5-coordinate surface site on α-AlF₃(01-12), ligand transfer F* + SiBr4 → Br* + SiFBr3, which hands Br to a top Al atom (originally bonded to 5 F), A = 1.92 nm² per surface cell by ωB97M-V//r2SCAN+rVV10 (remark: not checked against measurements) -> adsorption energy of the unreacted molecule (negative = exothermic) -0.69 eV, E(adsorbed products) − E(separated reactants) -0.56 eV
hydroxylated anatase TiO2(001), with 4.7 terminal OH per nm², reaction O-H* + TiCp2Cl2 → O-Ti(C5H5)2Cl* + HCl (first ligand exchange), 1.28 nm² cell by r2SCAN+rVV10 (remark: not checked against measurements) -> precursor-state adsorption energy before reaction (negative = bound) -0.93 eV, reaction energy ΔE, separated reactants → separated products -0.36 eV, reaction energy excluding product desorption (separated reactants to adsorbed products) -0.67 eV, E_des of the gaseous product 0.32 eV
(110) CuCl, ligand transfer Cl* + Hdmae → dmae* + HCl (dmae = 2-dimethylaminoethoxide), which hands dmae to a top Cu atom (originally bonded to 3 Cl), A = 1.60 nm² per surface cell by HSE06-D3(BJ)//r2SCAN+rVV10 (remark: not checked against measurements; other bonds change too; the whole slab distorted, so it may not be the real surface) -> adsorption energy of the unreacted molecule (negative = exothermic) -1.05 eV
hydroxylated m-HfO₂(-111) with 2.3 terminal and 2.3 bridging OH groups per nm², reaction O-H* + ZrCl4 → O-ZrCl3* + HCl (first ligand exchange), lateral cell area of 1.31 nm² by HSE06-D3(BJ)//r2SCAN+rVV10 (remark: not checked against measurements; other bonds change too) -> precursor-state adsorption energy before reaction (negative = bound) -3.27 eV